With HSEsol, we obtain for intermetallic AuIn2 [Fm-3m] a density of electronic states g(E) within roughly 0.4 eV on either side of the Fermi level of 0.303 states/eV per atom.

Calculations on intermetallic MgScHfFe(110) surface [P4mm] (6.5 Å thick film) with mTASK (remark: doubtful) yield a density of electronic states g(E) within roughly 0.2 eV on either side of the Fermi level of 0.768 states/eV per atom.

With r2SCAN+rVV10, we obtain for intermetallic HfZrGa2(001) surface [I-4m2] (10.1 Å thick film) a WF of 3.15 eV.

With DFT-HSE06, we obtain for intermetallic Mo2Ru4CuAl(11-20) surface [R-3m] (4.3 Å thick film) (remark: doubtful: it includes the strain energy of another functional's geometry) a surface formation energy of 2.73 J/m^2.

Calculations on neutral He_i in intermetallic ZrTaMo14 [Cmmm] (32-atom cell, μi = μi(pure element)) with r2SCAN+SOC (remark: doubtful: it includes the strain energy of another functional's geometry) yield an E_form of 4.73 eV.

With DFT-HSE06, we obtain for the (11-20) surface of LaAgPb [P63mc] (7.3 Å film) (remark: doubtful: it includes the strain energy of another functional's geometry) a surface formation energy of 0.99 J/m^2.

With DFT-r2SCAN, we obtain for intermetallic Ni2AgSn [Ama2] a length of lattice vector a of 4.409 angstrom, a b of 9.719 angstrom, a c-axis lattice parameter of 5.424 angstrom, a mass per unit volume of 9.829 g/cm³, a ⟨dNN⟩ of 2.601 angstrom and a minimum atomic pair distance r_min of 2.595 angstrom.

With DFT (LDA), we obtain for C_S in Sc4NS [C2/m] (1 in every 6 substituted) a density of electronic states g(E) within roughly 0.4 eV on either side of the Fermi level of 0.703 states/eV per atom.